Within r²SCAN+rVV10 with HSE06 band edges, CuBr(110) on YScO3(001) is found to have a valence band lineup (CuBr measured from YScO3) of 1.58 eV and a conduction band lineup (CuBr measured from YScO3) of -2.53 eV.
Within r²SCAN+rVV10 with HSE06 band edges, KMgF3(100) on Li2O(111) is found to have a valence band lineup (KMgF3 measured from Li2O) of -3.52 eV and a conduction band lineup (KMgF3 measured from Li2O) of -0.388 eV.
Within r²SCAN+rVV10 with HSE06 band edges, SrS(100) on SiC(110) (F-43m) is found to have a valence band lineup (SrS measured from SiC) of -0.578 eV and a conduction band lineup (SrS measured from SiC) of 0.615 eV.
PbTe(111) on TlInSe2(100) was studied in r²SCAN+rVV10 with HSE06 band edges, where its valence band lineup (PbTe measured from TlInSe2) equals 1.34 eV and its conduction band lineup (PbTe measured from TlInSe2) equals 0.775 eV.
hexagonal ZnS(10-10) [4H polytype] on Cu2HgSiS4(010) was studied in r²SCAN+rVV10 with HSE06 band edges, where its valence band lineup (ZnS measured from Cu2HgSiS4) equals -0.609 eV and its conduction band lineup (ZnS measured from Cu2HgSiS4) equals 1.19 eV.
Fm-3m BaF2(110) on I-42d CuInS2(110) was studied in r²SCAN+rVV10 with HSE06 band edges, where its valence band lineup (BaF2 measured from CuInS2) equals -4.44 eV and its conduction band lineup (BaF2 measured from CuInS2) equals 3.21 eV.
Within r²SCAN+rVV10 with HSE06 band edges, Pnma Ca3SiO(001) on Fm-3m PbTe(110) is found to have a valence band lineup (Ca3SiO measured from PbTe) of 1.19 eV and a conduction band lineup (Ca3SiO measured from PbTe) of 1.36 eV.
Te(10-10) on InVO4(011), lattice match 2 was studied in r²SCAN+rVV10 with HSE06 band edges, where its valence band lineup (Te measured from InVO4) equals 2.96 eV and its conduction band lineup (Te measured from InVO4) equals -1.28 eV.
NaCl(100) on Bi2MoO6(100), lattice match 2 was studied in r²SCAN+rVV10 with HSE06 band edges, where its valence band lineup (NaCl measured from Bi2MoO6) equals -0.588 eV and its conduction band lineup (NaCl measured from Bi2MoO6) equals 3.05 eV.
Fm-3m NaCl(100) on P4/nmm Bi2OS2(001) was studied in r²SCAN+rVV10 with HSE06 band edges, where its valence band lineup (NaCl measured from Bi2OS2) equals -2.32 eV and its conduction band lineup (NaCl measured from Bi2OS2) equals 3.43 eV.
F-43m GaAs(110) on P4/nmm Bi2OS2(001), fit 2 was studied in r²SCAN+rVV10 with HSE06 band edges, where its valence band lineup (GaAs measured from Bi2OS2) equals 0.527 eV and its conduction band lineup (GaAs measured from Bi2OS2) equals 0.893 eV.
hexagonal GaN(10-10) on AlInN2(110) [wurtzite (10-10)], lattice match 2 was studied in r²SCAN+rVV10 with HSE06 band edges, where its valence band lineup (GaN measured from AlInN2) equals 0.0488 eV and its conduction band lineup (GaN measured from AlInN2) equals 0.733 eV.
KCl(100) on CsS(011) was studied in r²SCAN+rVV10 with HSE06 band edges, where its valence band lineup (KCl measured from CsS) equals -3.10 eV and its conduction band lineup (KCl measured from CsS) equals 0.790 eV.
Within r²SCAN+rVV10 with HSE06 band edges, GaAs(110) on RuSb2(110) is found to have a valence band lineup (GaAs measured from RuSb2) of 0.260 eV and a conduction band lineup (GaAs measured from RuSb2) of 1.04 eV.
KBr(110) on AgCd2GaS4(100) was studied in r²SCAN+rVV10 with HSE06 band edges, where its valence band lineup (KBr measured from AgCd2GaS4) equals -1.48 eV and its conduction band lineup (KBr measured from AgCd2GaS4) equals 1.81 eV.
BaF2(111) on Bi2O2Se(101), lattice match 2 was studied in r²SCAN+rVV10 with HSE06 band edges, where its valence band lineup (BaF2 measured from Bi2O2Se) equals -4.37 eV and its conduction band lineup (BaF2 measured from Bi2O2Se) equals 3.51 eV.
Within r²SCAN+rVV10 with HSE06 band edges, KCl(100) on CsGeI3(11-20) is found to have a valence band lineup (KCl measured from CsGeI3) of -2.13 eV and a conduction band lineup (KCl measured from CsGeI3) of 3.40 eV.
Within r²SCAN+rVV10 with HSE06 band edges, F-43m ZnSe(110) on F-43m InP(110) is found to have a valence band lineup (ZnSe measured from InP) of -0.440 eV and a conduction band lineup (ZnSe measured from InP) of 0.519 eV.
Within r²SCAN+rVV10 with HSE06 band edges, Pnma NdBO3(011) on P63/mmc MoS2(0001) (remark: 4f levels left out) is found to have a valence band lineup (NdBO3 measured from MoS2) of -0.116 eV and a conduction band lineup (NdBO3 measured from MoS2) of 4.86 eV.
Within r²SCAN+rVV10 with HSE06 band edges, BaF2(110) on InAs(110), lattice match 3 is found to have a valence band lineup (BaF2 measured from InAs) of -5.16 eV and a conduction band lineup (BaF2 measured from InAs) of 3.38 eV.
Experiment gives the interface of SrTiO3 with BaTiO3 a valence band offset of 0 eV (in size). Within r²SCAN+rVV10 with HSE06 band edges, SrTiO3(100) on orthorhombic BaTiO3(100) is found to have a valence band lineup (SrTiO3 measured from BaTiO3) of 0.0893 eV and a conduction band lineup (SrTiO3 measured from BaTiO3) of -0.0905 eV.
Within r²SCAN+rVV10 with HSE06 band edges, KZnF3(110) on SiGe(110) is found to have a valence band lineup (KZnF3 measured from SiGe) of -4.53 eV and a conduction band lineup (KZnF3 measured from SiGe) of 0.842 eV.
CaAl4O7(100) on monoclinic Al2O3(100) was studied in r²SCAN+rVV10 with HSE06 band edges, where its valence band lineup (CaAl4O7 measured from Al2O3) equals -0.0228 eV and its conduction band lineup (CaAl4O7 measured from Al2O3) equals -0.781 eV.
AlSb(111)B on MgTe(10-10) was studied in r²SCAN+rVV10 with HSE06 band edges, where its valence band lineup (AlSb measured from MgTe) equals 1.44 eV and its conduction band lineup (AlSb measured from MgTe) equals -0.114 eV.